Calculated properties

compound; system; theory; remark; result
a-SiO2 slab with 4.1 surface OH per nm²; "reaction O-H* + MoCl5 → O-MoCl4* + HCl at a full inhibitor layer of butanoic acid (bound by nPrCOOH + OH* → C4H7O2* + H2O; 3.4 per nm²), less one molecule per cell,, 1.45 nm² cell"; r²SCAN+rVV10; "not checked against measurements; one patch of a glass that a learned potential made; the separated products may be too high; the slab has a lower form"; reaction energy (from the separated reactants to the separated products) -0.70 eV
dissociation of adsorbed CH3CH2CH2 into adsorbed CH3CH2CH and H on Rh(111); -; rev-vdW-DF2; not checked against measurements; reaction energy (each species adsorbed separately) -0.40 eV
otherwise adsorbate-free Si(001)-(2×1) slab containing rebonded SB steps; reaction Cl* + H* → HCl(g) (recombinative desorption) at two neighbouring rebonded atoms at a step's foot (Si-Cl and Ge-H), 4.73 nm² cell; r²SCAN+rVV10; "not checked against measurements; a structure isn't fully relaxed; the steps were kept buckled, though a level form with spins is lower in some methods"; reaction energy (to the separated products) 2.62 eV
reaction Ru(acac)3* + H* → Ru(acac)2* + Hacac* on Ru/Si-terminated CsCl-type RuSi(110); Hacac: acetylacetone (enol), acac: acetylacetonate; r²SCAN+rVV10//rev-vdW-DF2; this method puts whole depositions too far uphill; reaction energy (each species adsorbed separately) -1.32 eV
surface reaction CH2CH_ads → C2H2_ads + H_ads on NiAl(110), Al/Ni termination; -; RPBE//rev-vdW-DF2; not checked against measurements; reaction energy (each species adsorbed separately) -0.27 eV
dissociation of adsorbed CH3C into adsorbed CH2C and H on Mo(110); -; RPBE//rev-vdW-DF2; not checked against measurements; reaction energy (each species adsorbed separately) 0.08 eV
reaction Ru(chd)(CO)3* → Ru(cyclo[CH2CHCHCHCHCH])(CO)3* + H* on Ru(0001); chd: 1,3-cyclohexadiene; rev-vdW-DF2; this method puts whole depositions too far uphill; reaction energy (each species adsorbed separately) -0.33 eV
surface reaction C2H6_ads → C2H5_ads + H_ads on Ti5Si3(0001), Si/Ti termination; -; optB88-vdW//rev-vdW-DF2; "not checked against measurements; the program warned about an electronic state"; reaction energy (each species adsorbed separately) -1.80 eV
formation of CH2* and C* from CH2C* on the Si-terminated (021) facet of TiSi2 in the C49 structure (axis convention a < c < b); -; rev-vdW-DF2; not checked against measurements; reaction energy (each species adsorbed separately) -0.32 eV
dissociation of adsorbed SiIN(CH3)2 into adsorbed N(CH3)2 and SiI on Si-terminated ZrSi2(021) (lattice parameters c < a < b); -; r²SCAN+rVV10//rev-vdW-DF2; not checked against measurements; reaction energy (each species adsorbed separately) -0.78 eV
reaction Hf(N(CH3)2)2(NH)* + H* → Hf(N(CH3)2)(NH)* + HN(CH3)2* on Hf/N-terminated HfN(100); -; RPBE//rev-vdW-DF2; "this method puts whole depositions too far uphill; the program warned about an electronic state"; reaction energy (each species adsorbed separately) 0.80 eV
surface reaction AlHI2_ads → AlHI_ads + I_ads on CoAl(110), Al/Co termination; -; RPBE//rev-vdW-DF2; "this method puts whole depositions too far uphill; an adsorbate has partly split"; reaction energy (each species adsorbed separately) -0.76 eV
Si(001)-(2×1):H surface with SB steps of the nonrebonded type, bare only at the reaction site; "reaction SiHCl(g) → SiHCl* (addition to dangling bonds; the Si atom bridges the two sites) at two neighbouring atoms of a step's edge (bare Si and bare Si), 4.73 nm² cell"; r²SCAN+rVV10; not checked against measurements; reaction energy (from the separated reactants to the product) -3.62 eV
the reaction CH3I* → CH3* + I* on Ni/Si-terminated NiSi(111); -; r²SCAN+rVV10//rev-vdW-DF2; not checked against measurements; reaction energy (each species adsorbed separately) -2.43 eV
reaction HF* + O* → OH* + F* on Ir(111); -; RPBE//rev-vdW-DF2; not checked against measurements; reaction energy (each species adsorbed separately) 0.35 eV
a-Al2O3 slab with 7.2 surface OH per nm²; "reaction [C4H10N]* + MoO2Cl2 → Cl* + [C4H10N]MoO2Cl at a full inhibitor layer of butylamine (bound by BuNH2 + OH* → C4H10N* + H2O; 3.6 per nm²), 1.11 nm² cell"; rev-vdW-DF2//r²SCAN+rVV10; "not checked against measurements; one patch of a glass that a learned potential made; the separated products may be too high; the slab has a lower form"; reaction energy (from the separated reactants to the separated products) -0.05 eV
HfSiO4 glass; reaction Hf-O + HCl → Hf-Cl + H-O of one molecule with one Hf-O bond, at one 2.16 Å bond picked as typical, with the attacked Hf bonded to 7 O, and the leaving O to 1 Si and 2 Hf at angles of 91° and 137° to the bond; r²SCAN+rVV10; "this method missed its lab check on reaction energies; a learned potential made the glass; the search is unsure in glasses with a metal; the attacked bond doesn't fully break"; reaction energy (from the free gas and the empty glass, negative if favourable) 0.35 eV
splitting of CH3N(C)CH2CNC* into co-products CH3N(C)CH2C* and CN* on the (111) face of nickel; -; RPBE//rev-vdW-DF2; not checked against measurements; reaction energy (each species adsorbed separately) -0.41 eV
a-Si3N4 with 4.3 NH2/nm² and 4.3 NH/nm²; "reaction N-H* + MoCl5 → N-MoCl4* + HCl at a full inhibitor layer of benzotriazole (bound by benzotriazole + NH2* → C6H4N3* + NH3; 3.4 per nm²), 1.16 nm² cell"; r²SCAN+rVV10; "not checked against measurements; its edge-sharing tetrahedra may be unusually reactive; one patch of a glass that a learned potential made; other bonds change too; the by-product is still bonded; the slab has a lower form"; reaction energy (from the separated reactants to an intermediate that still holds the by-product) 0.48 eV
Cu(111) (clean surface); "reaction Ru(dmbd)(CO)3 → Ru(dmbd)(CO)2* + CO* (Ru(dmbd)(CO)3 = tricarbonyl(2,3-dimethylbutadiene)ruthenium) at a full inhibitor layer of ethanol (bound by EtOH → C2H5O* + ½ H2; 4.7 per nm²), 1.48 nm² cell"; rev-vdW-DF2//r²SCAN+rVV10; "not checked against measurements; the inhibitors move aside, over an unknown barrier"; reaction energy (from the separated reactants to the adsorbed products) 0.94 eV
surface reaction CH3* → CH2* + H* on the Si-terminated MnP-type RhSi(011) surface (axes b < a < c); -; RPBE//rev-vdW-DF2; not checked against measurements; reaction energy (each species adsorbed separately) 0.98 eV
a-TiO2 slab with 4.1 surface OH per nm²; "reaction [C6H6N]* + Ti(NMe2)4 → NMe2* + [C6H6N]Ti(NMe2)3 (Ti(NMe2)4 = tetrakis(dimethylamido)titanium) at a full inhibitor layer of aniline (bound by aniline + OH* → C6H6N* + H2O; 2.7 per nm²), less one molecule per cell,, 1.46 nm² cell"; optB88-vdW//r²SCAN+rVV10; "not checked against measurements; one patch of a glass that a learned potential made"; "reaction energy (from the separated reactants to the adsorbed products) -1.25 eV; reaction energy (from the separated reactants to the separated products) 0.04 eV"
MoO(NH)Cl2* → MoONCl2* + H* on the Mo/N-terminated β-Mo2N(001) surface; -; rev-vdW-DF2; this method puts whole depositions too far uphill; reaction energy (each species adsorbed separately) 0.10 eV
surface reaction TiCl2_ads → TiCl_ads + Cl_ads on TiN(100), N/Ti termination; -; rev-vdW-DF2; this method puts whole depositions too far uphill; reaction energy (each species adsorbed separately) 1.50 eV
La2Si2O7 glass; reaction La-O + H2O → La-OH + H-O of one molecule with one La-O bond, at one 2.43 Å bond picked as typical, with the attacked La bonded to 8 O, and the leaving O to 1 Si and 2 La at angles of 108° and 157° to the bond; rev-vdW-DF2 on r²SCAN+rVV10 geometries; "the same calculation in r2SCAN+rVV10 missed its lab check on reaction energies; a learned potential made the glass; other bonds change too; the search is unsure in glasses with a metal"; reaction energy (from the free gas and the empty glass, negative if favourable) -0.15 eV
dissociation of adsorbed CH2NH into adsorbed CHNH and H on W(110); -; optB88-vdW//rev-vdW-DF2; not checked against measurements; reaction energy (each species adsorbed separately) -0.61 eV
Ta(NH)Br3* dissociation into TaBr3* + NH* on the nitrogen-terminated (10-11) surface of ε-TaN; -; rev-vdW-DF2; this method puts whole depositions too far uphill; reaction energy (each species adsorbed separately) -0.19 eV
SiH2Cl_ads → SiH2_ads + Cl_ads on silicon-terminated tetragonal WSi2(112); -; rev-vdW-DF2; not checked against measurements; reaction energy (each species adsorbed separately) -0.52 eV
the reaction HCHO* → CH2* + O* on Si-terminated NbSi2(10-12); -; optB88-vdW//rev-vdW-DF2; "not checked against measurements; the surface itself rearranges"; reaction energy (each species adsorbed separately) -1.44 eV
Re(0001) bearing 8.6 terrace O per nm²; etch step *ReO + *O → ReO2(g) (the Re is an adatom, and takes O from the terrace), 1.05 nm² cell; rev-vdW-DF2//r²SCAN+rVV10; "not checked against measurements; a structure isn't fully relaxed"; reaction energy (to the adsorbed products, before desorption) 0.39 eV
amorphous HfO2 with 6.7 OH per nm²; "reaction C3H9Si* + H2O → C3H10OSi + H* at a full inhibitor layer of (dimethylamino)trimethylsilane (bound by SiMe3(NMe2) + H* → SiC3H9* + C2H7N; 2.5 per nm²), 1.19 nm² cell"; optB88-vdW//r²SCAN+rVV10; "r2SCAN+rVV10 missed its lab check on layers' densities and losses; one patch of a glass that a learned potential made"; "reaction energy (from the separated reactants to the adsorbed products) -0.31 eV; reaction energy (from the separated reactants to the separated products) 0.56 eV; desorption energy of the gaseous product 0.86 eV"
a-Ta2O5 slab with 4.7 surface OH per nm²; "reaction O-H* + Hf(NMe2)4 → O-Hf(NMe2)3* + HNMe2 (Hf(NMe2)4 = tetrakis(dimethylamido)hafnium) at a full inhibitor layer of trimethoxy(propyl)silane (bound by Si(nPr)(OMe)3 + H* → SiC5H13O2* + CH4O; 1.6 per nm²), less one molecule per cell,, 1.27 nm² cell"; optB88-vdW//r²SCAN+rVV10; "not checked against measurements; one patch of a glass that a learned potential made; the slab has a lower form"; "reaction energy (from the separated reactants to the adsorbed products) -2.94 eV; reaction energy (from the separated reactants to the separated products) -1.90 eV"